{"formula": "AuAlWO6", "sg": "C2/m", "xc": "r²SCAN+rVV10", "crystal density [g/cc]": 7.58, "ΔE vs. competing phases [meV/atom]": 17, "atomization energy per atom [eV/atom]": 5.68}
{"formula": "TiAsH", "sg": "P-6m2", "xc": "r²SCAN", "crystal density [g/cc]": 5.88, "atomization energy per atom [eV/atom]": 4.07, "electronic density of states at the Fermi level N(EF) [per eV per atom]": 0.034}